- low-density a-InGaZnO4 (ρ = 5.53 g/cm³), H atom (neighbours Ga at 1.67 Å (which has 4 O), In at 2.00 Å (5 O); nearest O at 2.46 and 2.53 Å) at an O vacancy holding one H (charge 0; as H on metal; the missing O was bonded to 3 In and 1 Ga; nearest metals Ga at 1.9 Å, In at 2.3 Å, In at 2.5 Å, In at 2.8 Å and In at 2.9 Å): HSE06 on r²SCAN geometries (remark: not checked against measurements; a learned potential made the glass; this form is never the stable one in HSE06) isotropic ¹H hyperfine coupling 18.7 MHz, principal ¹H hyperfine value (smallest in size) 16.8 MHz, principal ¹H hyperfine value (middle in size) 17.6 MHz, principal ¹H hyperfine value (largest in size) 21.9 MHz
- Al(dmap)(CH3) adsorbed on Al/Ni-terminated NiAl(110), dmap: 1-dimethylamino-2-propoxide: optB88-vdW//rev-vdW-DF2 (remark: the same calculation in rev-vdW-DF2 missed its lab check) formation energy (against Al(s), CH4(g), H2O(g), NH3(g) and H2(g)) 1.55 eV
- c-In2O3, iron at the indium position, In site in a shell of 6 O, mean radius 2.19 Å, charge states +1 and 0 with net moments of 4 μB and 5 μB respectively: DD-r²SCAN transition level above valence band (+1/0) 0.95 eV, transition level below conduction band (+1/0) 2.57 eV
- monoclinic HfO2 (P21/c), Na on Hf's site, net spin 1 μB at charge 0 and 0 μB at charge -1, in a metastable form at charge -1: hybrid DFT (HSE06) (remark: such values missed their lab check) relaxation energy (charge 0, from the geometry of charge -1) 1.42 eV, relaxation energy (charge -1, from the geometry of charge 0) 1.76 eV